Crystal & Symmetry & Case & Theory & Result \\
\hline
ZrRh₂ & P6₃/mmc & fixed NbRh₂ cell & PBEsol & electronic density of states near the Fermi level (within about 0.2 eV) 0.490 states/eV per atom; orientationally averaged unscreened plasma frequency 3.659 eV; intraband plasma frequency ωp (E ∥ ab) 3.187 eV; c-axis Drude plasma frequency 4.454 eV; bulk resistivity × MFP, directional mean 16.18 10⁻¹⁶ Ω m²; ρλ perpendicular to the c-axis 23.85 10⁻¹⁶ Ω m² \\
Li3Sb & Fm-3m & +2% biaxial strain in the (001) plane & PBEsol on HSE06 bands+SOC & electron mobility averaged over all directions at 300 K 136.8 cm² V⁻¹ s⁻¹; μn (∥ strain plane, avg., 300 K) 159.2 cm² V⁻¹ s⁻¹; μn (300 K, normal to strain plane) 91.91 cm² V⁻¹ s⁻¹ \\
Sc₂AuIn & P4/mmm & at 1 GPa & r2SCAN & a-axis length 3.356 Å; lattice constant c 7.345 Å; ρ 8.064 g/cm^3; average distance from each atom to its closest neighbor 2.959 Å \\
TiMnTe₄ & P3̄m1 & at 2 GPa & r²SCAN+rVV10 & volume change -5.598 % \\